| crystal | symmetry | case | functional | remark | a_iso(²⁷Al) [MHz] | b(²⁷Al) = (A∥ − A_iso)/2 [MHz] |
|---|---|---|---|---|---|---|
| wurtzite AlN | P63mc | S on N's site, charge 0, spin 1/2, about Cs symmetry, nucleus: Al with 4 N at 1.88 to 1.91 Å, 3.26 Å from the atom with the most spin | DD-PBE0 on HSE06 geometries | the isotropic part lacks core polarization | 47.0 | 1.44 |
| α-Al2O3 | R-3c | ruthenium substituting for aluminum, charge 0, spin 1/2, about C3 symmetry, nucleus: Al with 6 O at 1.84 to 2.02 Å, 2.67 Å from the atom with the most spin | DD-PBE0 on HSE06 geometries | the isotropic part lacks core polarization | 1.05 | 0.86 |